Calculated properties

r2SCAN gives Bi2Ca2O7 (Fd-3m) a mean atomic volume of 14.2 Å³/atom.

r2SCAN+rVV10 gives HfRb2OF4 (P4/mmm) a total magnetic moment per atom of 0.00 Bohr magnetons per atom.

HSE06 predicts that Zr2SbSe5I (C2/m) has a computed band-gap energy of 1.07 eV.

r2SCAN+U predicts that CrPdF6 (P-1) has a mean atomic volume of 12.0 Å³/atom.